Computed values

| Formula | Space group | Theory | r2SCAN electronic dielectric constant |
|---|---|---|---|
| monoclinic KVWO6 (potassium vanadium tungsten oxide) | No. 9 | r²SCAN | 4.56 |
| tetragonal LiCa2SbO | No. 123 | r²SCAN | 7.79 |
| orthorhombic Sc4TiO8 (scandium titanium oxide) | No. 38 | r²SCAN | 4.19 |
| monoclinic ZrSn3O8 (zirconium tin oxide) | No. 3 | r²SCAN | 4.30 |